Nb₃Mo₃Al₂ in R32, biaxially strained by +1% in the (0001) plane by rSCAN → DOS near EF (about ±0.2 eV) 0.886 states/eV per atom
PdNi in P6̄m2 by MEAM (force field) → volume per atom 13.2 Å3/atom
LiSe₂NbO₇ in Cmcm by PBE+D3(BJ) → frequency of the lowest Γ-point optical mode (negative values denote imaginary frequencies) -126.8 1/cm, mean clamped-ion dielectric constant 4.611, mean long-wavelength refractive index 2.147
GeSc2Te4 in R-3m by DFT-LDA → volume per atom 27.5 Å3/atom
La₂Ag₄AlGa in R3̄m by GGA-PBEsol → calculated bandgap 0.00 eV
Ga4AlP5 in Imm2 by HSE06@PBE → calculated bandgap 2.30 eV
GeSn3O4, sheet by HSE (remark: doubtful) → conduction band minimum below the vacuum level 2.57 eV
1T-titanium(IV) selenide in P3̄m1 by DFT-LDA (remark: doubtful) → average Fermi velocity 4.269 10⁵ m/s
SnReS₄ in P3m1 by rev-vdW-DF2 → DOS near EF (about ±0.2 eV) 0.432 states/eV per atom, spin polarization around the Fermi energy 71.19 %, maximum local spin moment 0.772 μB
W₃MoSe₂Te₆ in Pm, biaxially strained by +0.5% in the (001) plane by PBE+D3(BJ) → lattice parameter along the a axis 6.276 Å, b lattice parameter 3.423 Å, c 13.20 Å, ρ_calc 9.202 g/cm^3, avg. NN distance rNN 2.647 Å, min. Te–1NN distance 2.686 Å
TaNb3Se8 in P2/m by GFN1-xTB (tight binding) → DOS near EF (about ±0.4 eV) 1.228 states/eV per atom
carborundum in P6̄m2, -1% axial strain in the [11̄00] direction by HSE → calculated lowest direct band-gap energy E_dir 2.771 eV; vs experimental value: unstrained SiC (3C, F-43m): smallest direct gap 6.0 eV (298 K)